Calculated properties

With r2SCAN, we obtain for Pb₂GdAl₃O₈ in Pn3̄m, No. 224 an electron density of states mass of 1.3 m_e, an effective density of conduction states at 300 K of 3.7e+19 per cm³, a distance to the next conduction band of its spin of 0.00 eV, a distance to the conduction bottom of the other spin of 0.03 eV, a hole mass of 2.9 m_e and a hole density of states mass of 4.1 m_e.

Calculations on CaTiO3 in R-3c with r2SCAN yield an electron density of states mass of 3.4 m_e, an effective density of conduction states at 300 K of 1.6e+20 per cm³, a distance to the next conduction band of 0.00 eV, a hole mass of 2.5 m_e, a hole density of states mass of 5.2 m_e and an effective density of valence states at 300 K of 3e+20 per cm³.